Simulation summary

Q: What does rev-vdW-DF2 give for Mo1 S2 Te2 W1 [P2_1/m]?
A: The density of states within about 0.4 eV of the Fermi level is 0.327 states/eV per atom.

Task: estimate the GAM result for Al substituting for Mg in B1 Ir4 Mg2 Sc2 [I4/mmm] (1 out of 8).
Answer: density of states within about 0.4 eV of the Fermi level 0.308 states/eV per atom

Q: What does PBEsol give for Ca2 Ge2 Pt1 [C2/m]?
A: The density of states within about 0.4 eV of the Fermi level is 0.425 states/eV per atom.

Q: What does HSE06 give for Al8 Fe4 La1 [I4/mmm]?
A: The density of states within about 0.4 eV of the Fermi level is 0.305 states/eV per atom, the spin polarisation near the Fermi level is -25.74 % and the largest spin moment on one atom is 2.766 μB.

Task: estimate the HISS result for Au3 Hf2 Pd1 [P4mm].
Answer: density of states within about 0.4 eV of the Fermi level 0.170 states/eV per atom

Task: estimate the HISS result for Ag2 Sr2 Zn1 [C2/m].
Answer: density of states within about 0.4 eV of the Fermi level 0.465 states/eV per atom

Q: What does HSE06 give for Sn substituting for Nb (site 2 of 4) in Nb6WIr [Amm2] (16.7% Sn)?
A: The density of states within about 0.4 eV of the Fermi level is 0.543 states/eV per atom.

Task: estimate the r2SCAN+rVV10 result for Co3 Fe5 [P4/mmm].
Answer: density of states within about 0.4 eV of the Fermi level 0.331 states/eV per atom, spin polarisation near the Fermi level -18.09 % and largest spin moment on one atom 2.971 μB

Q: What does PBEsol give for Ga1 Ru2 Sc4 Sn1 [R-3m]?
A: The density of states within about 0.4 eV of the Fermi level is 0.510 states/eV per atom.

Q: What does vdW-DF-cx give for a neutral Si vacancy (site 5 of 5) in C3 Ge8 Si5 [Cm] (supercell size: 48 atoms)?
A: The density of states within about 0.4 eV of the Fermi level is 0.208 states/eV per atom.

Task: estimate the HSE06 result for Au substituting for Ru in Ba2RuIrGa6 [Fm-3m] (1 in 4).
Answer: density of states within about 0.4 eV of the Fermi level 0.283 states/eV per atom

Q: What does PBEsol give for Bi2 Cu1 S4 [C2/m]?
A: The density of states within about 0.4 eV of the Fermi level is 0.456 states/eV per atom.

Q: What does HSE06+D3(BJ) give for Ta substituting for Nb in Hf2 Nb1 S3 Te3 [P3m1] (1 out of 4)?
A: The density of states within about 0.4 eV of the Fermi level is 0.343 states/eV per atom.

Task: estimate the r2SCAN result for Zn substituting for Ga in Al3 Ga2 Ru1 Sc3 [P31m] (1 out of 6).
Answer: density of states within about 0.4 eV of the Fermi level 0.560 states/eV per atom

Q: What does rSCAN give for Ga substituting for Si in Ag1 Ge1 Si2 Sr2 [Fmmm] (1 out of 8)?
A: The density of states within about 0.4 eV of the Fermi level is 0.247 states/eV per atom.

Q: What does r2SCAN give for vanadium substituting for Mo in Al1 Mo1 W2 [Ama2] (1 out of 8)?
A: The density of states within about 0.4 eV of the Fermi level is 0.372 states/eV per atom.

Task: estimate the HSE06 result for Ca5LaAg4Ga2 [Cmmm] (close pair).
Answer: density of states within about 0.4 eV of the Fermi level 0.559 states/eV per atom

Task: estimate the r2SCAN result for Cd substituting for Pb (8-fold site) in Pb4 Th5 [P6_3/mcm] (1 out of 16).
Answer: density of states within about 0.4 eV of the Fermi level 0.793 states/eV per atom

Q: What does OFR2 give for Hf2PS2 [C2/m]?
A: The density of states within about 0.4 eV of the Fermi level is 0.294 states/eV per atom.

Task: estimate the r2SCAN result for Mn substituting for Pt in Ag1 Au1 Pt1 Zn1 [P4mm] (1 out of 8).
Answer: density of states within about 0.4 eV of the Fermi level 0.285 states/eV per atom, spin polarisation near the Fermi level -5.77 %, net spin moment of the cell 4.366 μB and largest spin moment on one atom 4.248 μB

Q: What does r2SCAN give for W substituting for Sc in Sc4TiN4 [I4/m] (1 in 16)?
A: The density of states within about 0.4 eV of the Fermi level is 0.403 states/eV per atom.

Task: estimate the HSE06 result for a neutral C interstitial in WPd12 [Im-3] (26-atom cell).
Answer: density of states within about 0.4 eV of the Fermi level 0.518 states/eV per atom

Q: What does GFN1-xTB (tight binding) give for Nb1 S3 Se1 W1 [P3m1] (remark: doubtful: it relaxed to a cell whose proportions differ from the given one's by over 8%)?
A: The density of states within about 0.4 eV of the Fermi level is 0.532 states/eV per atom.

Task: estimate the r2SCAN+SOC result for Hf2Nb2In [I4/mmm].
Answer: density of states within about 0.4 eV of the Fermi level 0.846 states/eV per atom